First-principles data

At the HSE06 level, ZnN₂O₂F₄ in C2/m shows a calculated electronic band gap of 3.03 eV.